Q: What does r2SCAN+SOC give for Nb substituting for Ti (site 2 of 2) in HfZrTi2N4 [P4mm] (1 in 8)?
A: The electronic density of states near the Fermi level (within about 0.4 eV) is 0.378 states/eV per atom.

Task: estimate the DFT-PBEsol result for triclinic Ga2Al3InN6 [P1].
Answer: atomic volume 11.5 A^3/atom

Q: What does DFT-HSE06 give for a neutral Ti-on-Al antisite in Ti3Co2Al3 [P-62m] (24-atom cell)?
A: The electronic density of states near the Fermi level (within about 0.4 eV) is 0.445 states/eV per atom.

Q: What does DFT-PBEsol give for the (110) surface of cubic W3Cr [Fm-3m] (6.5 Å film)?
A: The surface energy per unit area is 3.58 J m-2.

Q: What does DFT (LDA) give for the (110) surface of orthorhombic Bi2OSF2 [Pmc2_1] (6.9 Å film)?
A: The conduction band minimum below the vacuum level is 4.46 eV.

Q: What does MACE-MPA-0 (machine-learned potential) give for rhombohedral InGa6P7 [R3]?
A: The compression modulus is 79 GPa.

Task: estimate the DFT-HSE06 result for HfMoPt4Si6 [Pm].
Answer: electronic density of states near the Fermi level (within about 0.4 eV) 0.219 states/eV per atom

Q: What does DFT-r2SCAN give for a Te-for-In substitution (Te_In) in zincblende InN (1 in 16)?
A: The calculated largest E_g near the Fermi energy is 0.665 eV and the calculated occupied-unoccupied gap is 0.000 eV.
In experiments on undoped InN (zincblende, F-43m), the band gap is 0.61 eV (direct).